Task: estimate the HSE06 result for Li2TlAsBr6 (R-3) (in the unit cell of Li2TlSbBr6).
Answer: computed smallest direct gap 3.317 eV

Task: estimate the r2SCAN result for YScAlN3 (P3m1) (+2.4% uniaxial strain along [1-100], other dimensions held).
Answer: computed smallest direct gap 1.970 eV